DFT results

fluorite-type CoSi2 in No. 225 was studied in GFN1-xTB (tight binding) (remark: without LO-TO splitting), where its highest zone-center phonon equals 336 cm-1.
trigonal ordered Ga0.5Al0.5P in No. 156 was studied in PBE (remark: without LO-TO splitting), where its highest zone-center phonon equals 425 cm-1.
Within PBEsol, orthorhombic HfSnO4 in No. 65 (+1.2% uniaxial deformation along [001]) (remark: without LO-TO splitting) is found to have a highest zone-center phonon of 758 cm-1.
cubic TiC in No. 225 (in the VC lattice) was studied in PET-OMAD-S (machine-learned potential) (remark: without LO-TO splitting), where its highest zone-center phonon equals 648 cm-1.